DFT results

compound  symmetry  theory  ε$_s$
SmBiP$_2$O$_8$  P2$_1$  DFT (r2SCAN)  21
Sr2WO5  Pna21  DFT (r2SCAN)  41
LiIrS$_2$O$_8$  C2/m  DFT (r2SCAN)  8
KSbP2S6  P212121  r²SCAN+rVV10  21
ZrCu$_2$Li$_2$S$_4$  C2/m  DFT (r2SCAN)  30
ZrVO3(PO4)  P21/c  DFT (r2SCAN)  8
BiSBr  C2/m  r²SCAN+rVV10  35
Cs8Hf4AsF21  P3m1  DFT (r2SCAN)  9
BiLiCl$_4$  P$\bar{1}$  r²SCAN+rVV10  15
Mg$_3$BN$_3$  P6$_3$/mmc  DFT (r2SCAN)  9
α-USrO$_4$  -  DFT (r2SCAN)  19
LuBF$_6$  Pbca  DFT (r2SCAN)  5